- Ru6Ag5Zn2Al2Ge3 in P4/mmm: DFT (r2SCAN) shear modulus 71 GPa, Young's modulus 184 GPa
- monoclinic SrAs2 in P2_1/c, (1 1 -1) surface plane: r²SCAN+rVV10 surface energy 0.70 J/m2
- Hg2Se3S in P21: r²SCAN+rVV10 magnetic moment 0.00 μB/atom
- Be3Si2 in P-3: DFT (r2SCAN) states at Fermi level 0.112 per eV per atom
- tetragonal ordered Ba0.5Sr0.5SnGeSbAs in P4_2: hybrid DFT (HSE06) volume 30.7 Å³/atom
- rhombohedral CrV(BO3)2 in R-3: r²SCAN+U shear modulus 111 GPa, Young's modulus 283 GPa
- cubic Sc7O8 in Fm-3m, spin-orbit: if heavy: isotropic Eliashberg theory in r²SCAN superconducting temperature by isotropic Eliashberg theory 4.2 K
- tetragonal Ni2PdSb in I4/mmm: DFT (r2SCAN) formation energy -0.15 eV/atom